{"compound": "amorphous InGaZnO4 (a-InGaZnO4)", "system": "In atom (neighbours O at 2.12, 2.17, 2.19, 2.31 and 2.63 Å; H at 1.78 Å; nearest metal Zn at 3.08 Å; 1.78 Å from the defect) at an O vacancy holding one H (charge +1; as H on metal; the missing O was bonded to 1 In, 1 Ga and 1 Zn; nearest metals In at 1.9 Å, Ga at 2.3 Å, Zn at 2.4 Å, In at 2.8 Å and In at 3.4 Å)", "method": "r2SCAN ΔSCF", "remark": "not checked against measurements; a learned potential made the glass; without the cell's charged background, about 0.2 eV higher per unit of positive charge", "core-level In 3d binding-energy shift (relative to its element's mean in the defect-free film) [eV]": -0.05}
{"compound": "amorphous 1:2:1 indium-gallium-zinc oxide", "system": "In atom (with a share of the trapped electrons; neighbours O at 2.07, 2.15 and 2.27 Å; nearest metal Ga at 2.70 Å; 2.58 Å from the defect) at interstitial H (charge -1; as a hydroxyl; nearest metals In at 2.6 Å, Ga at 2.6 Å, In at 2.6 Å, Ga at 2.9 Å and Ga at 3.3 Å)", "method": "r2SCAN ΔSCF", "remark": "not checked against measurements; a learned potential made the glass; metals trap two of the electrons, and in HSE06 such forms are almost never as stable as charge +1; includes a lasting rearrangement of the glass; without the cell's charged background, about 0.2 eV higher per unit of positive charge", "core-level In 3d binding-energy shift (relative to its element's mean in the defect-free film) [eV]": 0.06}
{"compound": "non-crystalline HfO2 layer over a non-crystalline In3GaZn2O8 underlayer", "system": "In atom (bonded to 5 O at 2.06 to 2.25 Å; 4.7 Å into the amorphous In3GaZn2O8 from the interface) in a stack", "method": "r2SCAN ΔSCF on HSE06 geometries", "remark": "atoms' shifts narrowly missed their lab check; one small model of the interface", "core-level In 3d binding-energy shift (relative to the mean line inside the amorphous In3GaZn2O8) [eV]": 0.31}
{"compound": "cubic indium oxide", "system": "Mg atom occupying an In lattice site, charge -1, on the In site with 6 O at 2.18 Å, atom: In with 6 O at 2.14 to 2.23 Å, 3.3 Å from the defect", "method": "r2SCAN ΔSCF", "remark": "such values missed their lab check, which had only other elements", "core-level In 3d binding-energy shift (relative to the same site in the perfect crystal) [eV]": -0.43, "core-level In 3d binding-energy shift (relative to the mean over In's sites in the perfect crystal) [eV]": -0.42, "initial-state part of the In 3d shift (relative to the same site in the perfect crystal) [eV]": -0.43, "final-state (screening) part of the In 3d shift (relative to the same site in the perfect crystal) [eV]": 0.00}
{"compound": "amorphous In-Ga-Zn oxide (In:Ga:Zn = 10:1:1)", "system": "In atom (with a share of the trapped electrons; neighbours O at 2.09, 2.15, 2.34 and 2.37 Å; nearest metal Zn at 3.14 Å; 1.75 Å from the defect) at an O vacancy (charge 0; the missing O was bonded to 2 In and 1 Zn; nearest metals In at 1.7 Å, In at 1.9 Å, Zn at 2.1 Å, In at 3.4 Å and In at 3.5 Å)", "method": "HSE06 ΔSCF on r2SCAN geometries", "remark": "not checked against measurements; a learned potential made the glass; it may ionize in a larger cell", "core-level In 3d binding-energy shift (relative to its element's mean in the defect-free film) [eV]": -0.92}
{"compound": "amorphous In-Zn-O with In:Zn = 5:1", "system": "In atom (neighbours O at 2.14, 2.16, 2.17, 2.25, 2.25 and 2.29 Å; nearest metal In at 3.08 Å; 2.72 Å from the defect) at interstitial H (charge +1; as a hydroxyl; nearest metals In at 2.6 Å, In at 2.7 Å, In at 2.7 Å, In at 2.8 Å and In at 3.0 Å)", "method": "r2SCAN ΔSCF", "remark": "not checked against measurements; a learned potential made the glass; without the cell's charged background, about 0.2 eV higher per unit of positive charge", "core-level In 3d binding-energy shift (relative to its element's mean in the defect-free film) [eV]": 0.36}
{"compound": "amorphous 2:1:2 indium-gallium-zinc oxide", "system": "In atom (with a share of the trapped electrons; neighbours O at 2.15, 2.18, 2.19, 2.24 and 2.41 Å; nearest metal Ga at 2.73 Å; 1.94 Å from the defect) at an O vacancy (charge 0; the missing O was bonded to 1 In and 2 Ga; nearest metals Ga at 1.2 Å, In at 1.9 Å, Ga at 2.1 Å, Ga at 3.3 Å and Zn at 3.4 Å)", "method": "HSE06 ΔSCF on r2SCAN geometries", "remark": "not checked against measurements; a learned potential made the glass; it may ionize in a larger cell", "core-level In 3d binding-energy shift (relative to its element's mean in the defect-free film) [eV]": -0.70}
{"compound": "amorphous 4:2:3 indium-gallium-zinc oxide", "system": "In atom (with a share of the trapped electrons; neighbours O at 2.06, 2.11, 2.22 and 2.36 Å; nearest metal In at 2.72 Å; 3.79 Å from the defect) at interstitial H (charge -1; as a hydroxyl; nearest metals Zn at 2.4 Å, Ga at 2.5 Å, Zn at 3.0 Å, In at 3.2 Å and Ga at 3.3 Å)", "method": "r2SCAN ΔSCF", "remark": "not checked against measurements; a learned potential made the glass; it may ionize in a larger cell; metals trap two of the electrons, and in HSE06 such forms are almost never as stable as charge +1; includes a lasting rearrangement of the glass; without the cell's charged background, about 0.2 eV higher per unit of positive charge", "core-level In 3d binding-energy shift (relative to its element's mean in the defect-free film) [eV]": -0.50}
{"compound": "amorphous 1:3:2 indium-gallium-zinc oxide", "system": "In atom (neighbours O at 2.18, 2.24 and 2.29 Å; H at 1.86 Å; nearest metal Zn at 2.68 Å; 1.86 Å from the defect) at an O vacancy holding one H (charge -1; as H on metal; the missing O was bonded to 2 In, 1 Ga and 1 Zn; nearest metals In at 2.0 Å, In at 2.2 Å, Ga at 2.2 Å, Zn at 2.3 Å and Ga at 3.5 Å)", "method": "LAK ΔSCF on r2SCAN geometries", "remark": "not checked against measurements; a learned potential made the glass; metals trap two of the electrons, and in HSE06 such forms are almost never as stable as charge +1; without the cell's charged background, about 0.2 eV higher per unit of positive charge", "core-level In 3d binding-energy shift (relative to its element's mean in the defect-free film) [eV]": 0.19}
{"compound": "amorphous 3:1:2 indium-gallium-zinc oxide", "system": "In atom (neighbours O at 2.05, 2.09, 2.09 and 2.11 Å; nearest metal Zn at 3.14 Å; 2.36 Å from the defect) at an O vacancy (charge +2; the missing O was bonded to 2 In and 2 Zn; nearest metals Zn at 2.1 Å, In at 2.4 Å, In at 2.5 Å, Zn at 2.5 Å and In at 3.2 Å)", "method": "r2SCAN ΔSCF", "remark": "not checked against measurements; a learned potential made the glass; without the cell's charged background, about 0.2 eV higher per unit of positive charge", "core-level In 3d binding-energy shift (relative to its element's mean in the defect-free film) [eV]": 0.56}
{"compound": "amorphous In-Ga-Zn oxide (In:Ga:Zn = 1:1:2)", "system": "In atom (with a share of the trapped electrons; neighbours O at 2.16, 2.19 and 2.20 Å; nearest metal Zn at 2.75 Å; 3.31 Å from the defect) at interstitial H (charge -1; as a hydroxyl; nearest metals Zn at 2.4 Å, Zn at 2.5 Å, Zn at 2.6 Å, In at 2.8 Å and Zn at 3.1 Å)", "method": "r2SCAN ΔSCF", "remark": "not checked against measurements; a learned potential made the glass; it may ionize in a larger cell; metals trap two of the electrons, and in HSE06 such forms are almost never as stable as charge +1; without the cell's charged background, about 0.2 eV higher per unit of positive charge", "core-level In 3d binding-energy shift (relative to its element's mean in the defect-free film) [eV]": -1.05}
{"compound": "amorphous 2:2:1 indium-gallium-zinc oxide", "system": "In atom (neighbours O at 2.10, 2.11, 2.15, 2.16, 2.29 and 2.41 Å; nearest metal In at 3.15 Å), pristine, quenched model 8", "method": "r2SCAN ΔSCF", "remark": "not checked against measurements; a learned potential made the glass", "core-level In 3d binding-energy shift (relative to its element's mean in the defect-free film) [eV]": -0.20}
{"compound": "amorphous 3:1:1 indium-gallium-zinc oxide", "system": "In atom (neighbours O at 2.04, 2.12, 2.23, 2.25 and 2.46 Å; H at 1.96 Å; nearest metal Ga at 3.00 Å; 1.96 Å from the defect) at interstitial H (charge -1; as H on metal; nearest metals In at 2.0 Å, In at 2.0 Å, In at 2.8 Å, In at 2.9 Å and In at 3.0 Å)", "method": "LAK ΔSCF on r2SCAN geometries", "remark": "not checked against measurements; a learned potential made the glass; usually not the lowest form at this charge; includes a lasting rearrangement of the glass; without the cell's charged background, about 0.2 eV higher per unit of positive charge", "core-level In 3d binding-energy shift (relative to its element's mean in the defect-free film) [eV]": -0.25}
{"compound": "amorphous 3:2:1 indium-gallium-zinc oxide", "system": "In atom (with a share of the trapped electrons; neighbours O at 2.27, 2.28, 2.51 and 2.64 Å; nearest metal In at 2.96 Å; 1.62 Å from the defect) at an O vacancy (charge 0; the missing O was bonded to 2 In and 1 Zn; nearest metals In at 1.6 Å, In at 2.3 Å, Ga at 2.8 Å, Zn at 2.9 Å and Ga at 3.4 Å)", "method": "r2SCAN ΔSCF", "remark": "not checked against measurements; a learned potential made the glass", "core-level In 3d binding-energy shift (relative to its element's mean in the defect-free film) [eV]": 0.22}
{"compound": "amorphous In-Zn-O with In:Zn = 2:1", "system": "In atom (neighbours O at 2.07, 2.11, 2.13, 2.21, 2.24 and 2.35 Å; nearest metal Zn at 3.06 Å; 2.6 Å from the defect) at interstitial H (charge +1; as a hydroxyl; nearest metals Zn at 2.3 Å, In at 2.6 Å, In at 2.6 Å, Zn at 2.6 Å and In at 2.9 Å)", "method": "LAK ΔSCF on r2SCAN geometries", "remark": "not checked against measurements; a learned potential made the glass; without the cell's charged background, about 0.2 eV higher per unit of positive charge", "core-level In 3d binding-energy shift (relative to its element's mean in the defect-free film) [eV]": -0.23}
{"compound": "amorphous In-Ga-O with In:Ga = 3:1", "system": "In atom (neighbours O at 2.11, 2.13, 2.14, 2.18, 2.22 and 2.28 Å; nearest metal In at 3.16 Å; 2.71 Å from the defect) at interstitial H (charge +1; as a hydroxyl; nearest metals In at 2.4 Å, Ga at 2.7 Å, In at 2.7 Å, In at 2.8 Å and In at 2.9 Å)", "method": "r2SCAN ΔSCF", "remark": "not checked against measurements; a learned potential made the glass; without the cell's charged background, about 0.2 eV higher per unit of positive charge", "core-level In 3d binding-energy shift (relative to its element's mean in the defect-free film) [eV]": -0.08}
{"compound": "amorphous 1:3:6 indium-gallium-zinc oxide", "system": "In atom (with a share of the trapped electrons; neighbours O at 2.09, 2.20, 2.20 and 2.26 Å; nearest metal Zn at 2.61 Å; 4.48 Å from the defect) at interstitial H (charge -1; as a hydroxyl; nearest metals Zn at 2.4 Å, Zn at 2.4 Å, Zn at 2.6 Å, Ga at 2.7 Å and Ga at 2.8 Å)", "method": "HSE06 ΔSCF on r2SCAN geometries", "remark": "not checked against measurements; a learned potential made the glass; metals trap two of the electrons, and in HSE06 such forms are almost never as stable as charge +1; includes a lasting rearrangement of the glass; without the cell's charged background, about 0.2 eV higher per unit of positive charge", "core-level In 3d binding-energy shift (relative to its element's mean in the defect-free film) [eV]": -0.27}
{"compound": "amorphous In-Ga-O with In:Ga = 1:1", "system": "In atom (neighbours O at 2.08, 2.13, 2.14, 2.17, 2.23 and 2.27 Å; nearest metal Ga at 2.98 Å; 3.66 Å from the defect) at an O vacancy (charge +2; the missing O was bonded to 2 In and 1 Ga; nearest metals In at 2.1 Å, In at 2.4 Å, Ga at 2.6 Å, Ga at 3.6 Å and In at 3.7 Å)", "method": "r2SCAN ΔSCF", "remark": "not checked against measurements; a learned potential made the glass; includes a lasting rearrangement of the glass; without the cell's charged background, about 0.2 eV higher per unit of positive charge", "core-level In 3d binding-energy shift (relative to its element's mean in the defect-free film) [eV]": -0.63}
{"compound": "amorphous In-Ga-O with In:Ga = 1:5", "system": "In atom (with a share of the trapped electrons; neighbours O at 2.19, 2.24, 2.25 and 2.55 Å; nearest metal Ga at 2.64 Å; 3.01 Å from the defect) at interstitial H (charge -1; as a hydroxyl; nearest metals Ga at 2.5 Å, In at 2.5 Å, Ga at 2.5 Å, Ga at 2.8 Å and In at 2.9 Å)", "method": "HSE06 ΔSCF on r2SCAN geometries", "remark": "not checked against measurements; a learned potential made the glass; metals trap two of the electrons, and in HSE06 such forms are almost never as stable as charge +1; without the cell's charged background, about 0.2 eV higher per unit of positive charge", "core-level In 3d binding-energy shift (relative to its element's mean in the defect-free film) [eV]": -0.51}
{"compound": "amorphous 2:1:1 indium-gallium-zinc oxide", "system": "metal with a share of the trapped electrons at interstitial H (charge -1; with two electrons trapped on metals)", "method": "r2SCAN ΔSCF", "remark": "not checked against measurements; a learned potential made the glass; without the cell's charged background, about 0.2 eV higher per unit of positive charge; most sites may ionize in a larger cell; some sites aren't minima in HSE06; most sites include a lasting rearrangement of the glass; most sites are probably less stable than at charge +1", "core-level In 3d binding-energy shift (relative to its element's mean in the defect-free film, mean over 36 sites where that is In) [eV]": -0.35, "core-level In 3d binding-energy shift (relative to its element's mean in the defect-free film, lowest of 36 sites where that is In) [eV]": -0.96, "core-level In 3d binding-energy shift (relative to its element's mean in the defect-free film, highest of 36 sites where that is In) [eV]": 0.18, "core-level In 3d binding-energy shift (relative to its element's mean in the defect-free film, mean over the 9 sites where it's bonded to 3 O) [eV]": -0.30, "core-level In 3d binding-energy shift (relative to its element's mean in the defect-free film, mean over the 20 sites where it's bonded to 4 O) [eV]": -0.34, "core-level In 3d binding-energy shift (relative to its element's mean in the defect-free film, mean over the 7 sites where it's bonded to 5 O) [eV]": -0.46}
{"compound": "diamond cubic silicon", "system": "defect pair of an In substitutional and an interstitial C atom, charge -1, atom: In with 5 Si at 2.54 to 3.06 Å, part of the defect", "method": "HSE06 ΔSCF on r2SCAN geometries", "remark": "such values missed their lab check, which had only other elements; one k-point can split like atoms by about 0.3 eV", "core-level In 3d binding-energy shift (relative to In on Si's site at charge -1) [eV]": 0.48}
{"compound": "amorphous In-Ga-O with In:Ga = 1:2", "system": "In atom (with a share of the trapped electrons; neighbours O at 2.14, 2.18 and 2.31 Å; nearest metal Ga at 2.70 Å; 3.66 Å from the defect) at interstitial H (charge -1; as a hydroxyl; nearest metals In at 2.6 Å, In at 2.8 Å, Ga at 2.9 Å, Ga at 3.0 Å and Ga at 3.4 Å)", "method": "HSE06 ΔSCF on r2SCAN geometries", "remark": "not checked against measurements; a learned potential made the glass; metals trap two of the electrons, and in HSE06 such forms are almost never as stable as charge +1; without the cell's charged background, about 0.2 eV higher per unit of positive charge", "core-level In 3d binding-energy shift (relative to its element's mean in the defect-free film) [eV]": 0.29}
{"compound": "amorphous 2:3:1 indium-gallium-zinc oxide", "system": "metal with a share of the trapped electrons at an O vacancy holding one H (charge -1; with two electrons trapped on metals)", "method": "LAK ΔSCF on r2SCAN geometries", "remark": "not checked against measurements; a learned potential made the glass; without the cell's charged background, about 0.2 eV higher per unit of positive charge; most sites may ionize in a larger cell; some sites include a lasting rearrangement of the glass; most sites are probably less stable than at charge +1", "core-level In 3d binding-energy shift (relative to its element's mean in the defect-free film, mean over 5 sites where that is In) [eV]": -0.31, "core-level In 3d binding-energy shift (relative to its element's mean in the defect-free film, lowest of 5 sites where that is In) [eV]": -0.69, "core-level In 3d binding-energy shift (relative to its element's mean in the defect-free film, highest of 5 sites where that is In) [eV]": 0.22}
{"compound": "non-crystalline Al2O3 layer over a non-crystalline In3GaZn2O8 underlayer", "system": "In atom (bonded to 5 O at 2.06 to 2.31 Å and 1 F at 2.27 Å; bonded to the added F; 6.6 Å into the amorphous In3GaZn2O8 from the interface) at an O vacancy with added 2 F (charge 0; 6.6 Å into the amorphous In3GaZn2O8 from the interface) in a stack", "method": "PBEsol ΔSCF on HSE06 geometries", "remark": "atoms' shifts narrowly missed their lab check; one small model of the interface; includes a wider rearrangement of the stack", "core-level In 3d binding-energy shift (relative to the same atom without the defect) [eV]": 0.37, "initial-state part of the In 3d shift (relative to the same atom without the defect) [eV]": 0.31, "final-state (screening) part of the In 3d shift (relative to the same atom without the defect) [eV]": 0.06}